[r²SCAN, for the best-conducting or the mean polarisation] CoSc3Si3 (C2/m) (remark: above a zero of ε1 at 0.44 eV that is too damped to count): Epl of the lowest plasmon mode (best-conducting or average polarization) = 16.83 eV
[r²SCAN, for the best-conducting or the mean polarisation] Zr3Mg4 (I4/mmm): Epl of the lowest plasmon mode (best-conducting or average polarization) = 13.78 eV
[r²SCAN, for the best-conducting or the mean polarisation] HgMg3Li (Cmcm): Epl of the lowest plasmon mode (best-conducting or average polarization) = 9.97 eV
[r²SCAN+rVV10, for the best-conducting or the mean polarisation] PaAs2 (P4/nmm) (remark: above a zero of ε1 at 0.96 eV that is too damped to count): Epl of the lowest plasmon mode (best-conducting or average polarization) = 17.87 eV
[r²SCAN, for the best-conducting or the mean polarisation] Ti4SiN3 (P63/mmc) (remark: above a zero of ε1 at 3.35 eV that is too damped to count): Epl of the lowest plasmon mode (best-conducting or average polarization) = 14.20 eV
[PBEsol, for the best-conducting or the mean polarisation] V2Ti2AlN3 (P63/mmc), wavelength: 633, thickness: 10 (remark: above a zero of ε1 at 0.46 eV that is too damped to count): Epl of the lowest plasmon mode (best-conducting or average polarization) = 15.50 eV
[r²SCAN, for the best-conducting or the mean polarisation] Y6Ga2Al (Pnma), wavelength: 555, thickness: 200 (remark: above a zero of ε1 at 0.16 eV that is too damped to count): Epl of the lowest plasmon mode (best-conducting or average polarization) = 13.11 eV
[r²SCAN+rVV10, for the best-conducting or the mean polarisation] Sc3GeS2 (Immm) (remark: above a zero of ε1 at 1.18 eV that is too damped to count): Epl of the lowest plasmon mode (best-conducting or average polarization) = 18.49 eV
[r²SCAN, for the best-conducting or the mean polarisation] Mo3Si (P42/nbc) (remark: above a zero of ε1 at 2.64 eV that is too damped to count): Epl of the lowest plasmon mode (best-conducting or average polarization) = 23.13 eV
[r²SCAN, for the best-conducting or the mean polarisation] Co2BiO6 (P-31m) (remark: above a zero of ε1 at 1.70 eV that is too damped to count): Epl of the lowest plasmon mode (best-conducting or average polarization) = 8.27 eV
[r²SCAN, for the best-conducting or the mean polarisation] HfPr3Sb5 (P63/mcm) (remark: above a zero of ε1 at 1.15 eV that is too damped to count): Epl of the lowest plasmon mode (best-conducting or average polarization) = 14.93 eV
[r²SCAN+rVV10, for the best-conducting or the mean polarisation] InNi2Dy2 (P4/mbm) (remark: above a zero of ε1 at 4.50 eV that is too damped to count): Epl of the lowest plasmon mode (best-conducting or average polarization) = 13.88 eV
[r²SCAN, for the best-conducting or the mean polarisation] Nb3TaC4 (Cmmm) (remark: above a zero of ε1 at 2.41 eV that is too damped to count): Epl of the lowest plasmon mode (best-conducting or average polarization) = 18.04 eV
[r²SCAN+rVV10, for the best-conducting or the mean polarisation] Hf2ScN3 (P-3m1): Epl of the lowest plasmon mode (best-conducting or average polarization) = 2.81 eV
[r²SCAN, for the best-conducting or the mean polarisation] Al16Pd3Y4 (P4/mmm) (remark: above a zero of ε1 at 0.61 eV that is too damped to count): Epl of the lowest plasmon mode (best-conducting or average polarization) = 15.41 eV
[r²SCAN+rVV10, for the best-conducting or the mean polarisation] Hf3AlN (Cmcm) (remark: above a zero of ε1 at 1.67 eV that is too damped to count): Epl of the lowest plasmon mode (best-conducting or average polarization) = 16.49 eV
[PBEsol, for the best-conducting or the mean polarisation] GaHf3O (Cmcm), wavelength: 555, thickness: 200 (remark: above a zero of ε1 at 1.47 eV that is too damped to count): Epl of the lowest plasmon mode (best-conducting or average polarization) = 17.89 eV
[r²SCAN, for the best-conducting or the mean polarisation] RuNiCaB2 (Fdd2) (remark: above a zero of ε1 at 0.40 eV that is too damped to count): Epl of the lowest plasmon mode (best-conducting or average polarization) = 15.03 eV
[r²SCAN, for the best-conducting or the mean polarisation] Al11Se16 (P-4m2): Epl of the lowest plasmon mode (best-conducting or average polarization) = 0.94 eV
[r²SCAN, for the best-conducting or the mean polarisation] rock-salt TiN (Fm-3m): Epl of the lowest plasmon mode (best-conducting or average polarization) = 2.74 eV
[r²SCAN+rVV10, for the best-conducting or the mean polarisation] FeSc6As2 (P-62m) (remark: above a zero of ε1 at 0.46 eV that is too damped to count): Epl of the lowest plasmon mode (best-conducting or average polarization) = 15.60 eV
[r²SCAN, for the best-conducting or the mean polarisation] LaMnPN (P4/nmm) (remark: above a zero of ε1 at 0.45 eV that is too damped to count): Epl of the lowest plasmon mode (best-conducting or average polarization) = 15.47 eV
[r²SCAN+rVV10, for the best-conducting or the mean polarisation] Ta5W (C2/m) (remark: above a zero of ε1 at 2.05 eV that is too damped to count): Epl of the lowest plasmon mode (best-conducting or average polarization) = 22.95 eV
[r²SCAN, for the best-conducting or the mean polarisation] Zr3TlS (Cmcm) (remark: above a zero of ε1 at 1.19 eV that is too damped to count): Epl of the lowest plasmon mode (best-conducting or average polarization) = 16.80 eV